DFT results

RaCr$_{5}$Se$_{8}$ [No. 12] was studied in DFT (r2SCAN), where its mean Bader charge (Ra) equals 1.51 e, its mean Bader charge (Cr) equals 1.23 e and its mean Bader charge (Se) equals -0.96 e.

La2Pt4Zn3Al [P-4m2] was studied in DFT (r2SCAN), where its electrons per atom (filled shells, La 5d) equals 2.2, its band centre from the Fermi level (filled shells, La 5d) equals -2.94 eV, its electrons per atom (filled shells, La 4f) equals 0.2, its band centre from the Fermi level (filled shells, La 4f) equals -2.24 eV, its electrons per atom (filled shells, Pt 5d) equals 9.2 and its band centre from the Fermi level (filled shells, Pt 5d) equals -3.52 eV.

triclinic C₁₀H₁₁CdNO₈ [P1̄, No. 2] was studied in r²SCAN+rVV10, where its field gradient Vzz (N) equals -8.25 ×10²¹ V/m², its field gradient's asymmetry (N) equals 0.35, its quadrupole coupling size (N) equals 4.08 MHz, its highest NQR line (N) equals 3.42 MHz, its field gradient Vzz (Cd) equals 5.30 ×10²¹ V/m² and its field gradient's asymmetry (Cd) equals 0.99.

Zr5MoZn4 [P4/mmm] was studied in DFT (r2SCAN), where its colour CIELAB (L*) equals 77, its colour CIELAB (a*) equals 0.00, its colour CIELAB (b*) equals -1 and its colour CIELAB (C*) equals 1.

Ra$_{4}$PbF$_{10}$ [No. 166] was studied in hybrid DFT (HSE06), where its calculated least direct gap equals 6.40 eV, its calculated band gap with spin-orbit coupling equals 5.88 eV and its calculated least direct gap with spin-orbit coupling equals 5.92 eV.

Sr$_{4}$N$_{2}$Te [No. 63] was studied in r²SCAN+rVV10 shifted to the HSE06 gap, where its refractive index at long wavelengths equals 2.53, its electronic permittivity equals 6.40, its refractive index at 589 nm equals 2.83, its birefringence at long wavelengths equals 0.167, its birefringence at 589 nm equals 0.464 and its onset of direct absorption at 1 per μm equals 1.52 eV.

SrIn$_{2}$CrF$_{8}$ [No. 2] was studied in r²SCAN+U, where its magnetisation equals 0.26 T.

Cs$_{2}$CdH$_{4}$ [No. 62] was studied in r²SCAN + spin-orbit coupling, where its valence spin splitting equals 0.00 meV, its valence spin splitting coefficient α equals 0.00 eV Å, its conduction spin splitting equals 0.00 meV and its conduction spin splitting coefficient α equals 0.00 eV Å.

CoZn [No. 123] was studied in DFT (r2SCAN), where its wavelength (dip in reflectance) equals 420 nm and its reflectance (dip in reflectance) equals 49 %.

ordered Mg$_{0.25}$Cd$_{0.75}$SeO$_{3}$ [No. 2] was studied in DFT (r2SCAN), where its nearest neighbours (Se–O) equals 1.67 Å, its nearest neighbours (Mg–O) equals 2.06 Å and its nearest neighbours (Cd–O) equals 2.22 Å.

ordered SrAu$_{3}$In$_{0.5}$Ga$_{0.5}$ [No. 12] was studied in DFT (r2SCAN), where its quadrupole coupling size (In) equals 147 MHz, its highest NQR line (In) equals 22.8 MHz, its field gradient Vzz (Ga) equals 4.85 ×10²¹ V/m², its field gradient's asymmetry (Ga) equals 0.78, its quadrupole coupling size (Ga) equals 20.0 MHz and its highest NQR line (Ga) equals 11.0 MHz.

Within DFT (r2SCAN), K$_{3}$CoH$_{6}$ [No. 62] is found to have an electron mass (along b) of 0.64 m_e, an electron mass (along c) of 1.4 m_e and an electron mass (along a) of 2.4 m_e.

Sc$_{5}$ZrP$_{6}$ [No. 12] was studied in DFT (r2SCAN), where its absorption of a small sphere in water (400 to 700 nm) equals 13 μm²/μm³ and its absorption of a small sphere in water (700 to 1350 nm) equals 6.2 μm²/μm³.

FeAlO(PO4) [P21/c] was studied in r²SCAN+U, where its mean Bader basin volume (Fe) equals 11.0 Å³, its mean Bader basin volume (Al) equals 3.5 Å³, its mean Bader basin volume (P) equals 2.7 Å³ and its mean Bader basin volume (O) equals 16.2 Å³.

ScNi$_{2}$Zn [No. 225] was studied in DFT (r2SCAN), where its unscreened plasma energy of free electrons equals 6.15 eV, its lowest plasmon equals 6.41 eV, its plasmonic quality −ε1/ε2 at 633 nm equals 0.32, its sunlight absorbed by an opaque piece equals 37 %, its daylight through a 10 nm film equals 33 % and its mean interband ε2 from 800 to 2500 nm equals 19.

Within r²SCAN+U, SrLaMnO$_{4}$ [No. 107] is found to have an electrons per atom (filled shells, La 5d) of 1.2, a band centre from the Fermi level (filled shells, La 5d) of -3.88 eV, an electrons per atom (filled shells, La 4f) of 0.2, a band centre from the Fermi level (filled shells, La 4f) of -3.08 eV, an electrons per atom (filled shells, Mn 3d) of 4.9 and a band centre from the Fermi level (filled shells, Mn 3d) of -4.33 eV.